[r2SCAN] SrVO2(PO4) (P21/c), (120) surface: surface energy = 0.7 J/m2